First-principles data

Compound & Case & Functional & Lowest Hirshfeld spin population on a single H atom & Highest Hirshfeld atomic spin density on any H atom \\
\hline
gaseous Nb(O)H3⁺ & doublet, rearranged, cation of: trihydridooxoniobium & ωB97X-D3(BJ) & 0.02 & 0.04 \\